Calculated properties

* Al3V(OH)12 [P1], element: H: r2SCAN+rVV10 field gradient Vzz at H 3.98 10²¹ V/m², asymmetry η of the gradient at H 0.08, quadrupole coupling of ²H 0.275 MHz, frequency of ²H's highest NQR line 0.212 MHz